compound & symmetry & method & remark & energy of mixing from Ni and Ru in the Fm-3m structure [meV/atom] \\
\hline
NiRu3 & Pm-3m & PBE & doubtful: it includes the strain energy of another functional's geometry & 101.5 \\